Computed values

Compound; Space group; System; Method; Result
anatase hafnia; -; at 600 K; r2SCAN; "median velocity of phonons carrying heat along the best-conducting direction 2.2 km s⁻¹; median lifetime of heat-carrying phonons along the direction of highest thermal conductivity 4.6 ps"
Gd2OSe2; Pnma; at 600 K; r2SCAN; "κ-weighted median phonon group velocity for transport along the least conductive direction 1.4 km s⁻¹; median lifetime of the phonons responsible for heat conduction along the hardest heat-flow direction 12 ps"
dicopper trioxide; #43; at 300 K; r2SCAN; "κ-weighted median phonon group velocity for transport along the least conductive direction 2.0 km s⁻¹; median lifetime of the phonons responsible for heat conduction along the hardest heat-flow direction 23 ps"
TaON; I41md; at 300 K; r2SCAN; "median velocity of phonons carrying heat along the best-conducting direction 2.6 km s⁻¹; median lifetime of heat-carrying phonons along the direction of highest thermal conductivity 9.4 ps"